At the r²SCAN level, sodium lithium palladium selenide (NaLiPdSe2) (Cmc21, #36) shows a Pd 4d PDOS per atom integrated over occupied states of 9.0, an occupied Pd 4d band centre relative to the VBM of -2.59 eV, a Se 4p PDOS per atom integrated over occupied states of 4.8 and an occupied Se 4p band centre relative to the VBM of -2.60 eV.
According to r²SCAN, NaZn3(H2AsO4)(AsO4)2 (C2/c) has a H quadrupolar coupling constant CQ (absolute value) of 0.081 MHz and a maximum hydrogen nuclear quadrupole resonance (NQR) frequency of 0.068 MHz.
According to r²SCAN, SrCaRhCu intermetallic (Amm2, #38) has a color coordinate L* of 76, a colour parameter a* of 1, a b* of 6 and a C* of 6.
According to r²SCAN, barium magnesium vanadium oxide (BaMg2V2O8) (R-3, #148) has an electron effective mass m* of 7.20 m₀.